- Y7ScO12 in C2/c: r2SCAN+rVV10 E_f -3.91 eV per atom
- orthorhombic Ta2Nb4AuIn in Pmma: DFT-r2SCAN E_f -0.03 eV per atom
- LuNi4Ag in F-43m: DFT-r2SCAN E_f -0.28 eV per atom
- monoclinic Sc3TeS in P21/m: DFT-r2SCAN E_f -1.31 eV per atom
- trigonal Ta3AuC2 in P-3m1: DFT-r2SCAN E_f -0.58 eV per atom
- orthorhombic Sc2SnO in Pnma: DFT-r2SCAN E_f -1.94 eV per atom
- cubic CoIrP in F-43m: DFT-r2SCAN E_f -0.47 eV per atom
- monoclinic LiSi6N4 in Cc: r2SCANh E_f -0.88 eV per atom
- rhombohedral Zr4CuAl7 in R-3m: DFT-r2SCAN E_f -0.60 eV per atom
- tetragonal CsMgP in P4/nmm: DFT-r2SCAN E_f -0.79 eV per atom
- triclinic Hf7AsO16 in P1: DFT-r2SCAN E_f -3.45 eV per atom
- tetragonal Ir2Au2Be3 in I4/mmm: DFT-r2SCAN E_f -0.44 eV per atom
- trigonal NiRuPt4 in P3m1: DFT-r2SCAN E_f -0.02 eV per atom
- orthorhombic La3AuN in Pnma: DFT-r2SCAN E_f -1.03 eV per atom
- MnAl7Nb7WO32 in Pm: DFT-r2SCAN E_f -2.97 eV per atom
- cubic perovskite RbPaO3: r2SCAN+rVV10 E_f -3.40 eV per atom
- orthorhombic Th2Ge3Te in Ama2: DFT-r2SCAN E_f -0.90 eV per atom
- trigonal Tl3Si26 in P-3m1: DFT-PBEsol E_f 0.04 eV per atom
- hexagonal OsB2 in P63/mmc: DFT-r2SCAN E_f -0.22 eV per atom
- tetragonal Na2HgSiS4 in I-4: DFT-r2SCAN E_f -0.93 eV per atom
- cubic Sr3Y2Ge3O12 in Ia-3d: DFT-HSE06 E_f -2.76 eV per atom
- tetragonal Zr2NiSi4SbTe in P4mm: DFT-r2SCAN E_f -0.64 eV per atom
- monoclinic GeSi17C18 in Pm: HSE06+D3 E_f -0.31 eV per atom
- orthorhombic Fe2NiSi3 in P212121: DFT-r2SCAN E_f -0.36 eV per atom
- orthorhombic Y4V3SiO16 in C222: r2SCAN+U E_f -3.19 eV per atom
- trigonal Pt3CuAg2 in P-3m1: r2SCAN+rVV10 E_f -0.11 eV per atom
- orthorhombic Y2Zn in Pnma: DFT-r2SCAN E_f -0.27 eV per atom
- rhombohedral ordered CuAl5Te0.25S7.75 in R3m: r2SCAN+rVV10 E_f -1.17 eV per atom
- NaNi9Al10 in P3m1, no spin: DFT-r2SCAN E_f -0.55 eV per atom
- cubic Y7ThN8 in P4332: DFT-r2SCAN E_f -1.94 eV per atom
- triclinic Na3ScCl6 in P1: r2SCAN+rVV10 E_f -2.27 eV per atom
- rhombohedral Ru3Pt2 in R3m: DFT-r2SCAN E_f -0.01 eV per atom